ordered InSe0.5S0.5 in P-6m2, No. 187 by PBE+D3(BJ) -> energy of formation -0.54 eV per atom
Al4Se3S in P3m1 by PBEsol+D3 -> hole mass (harmonic mean over directions) 0.435 m_e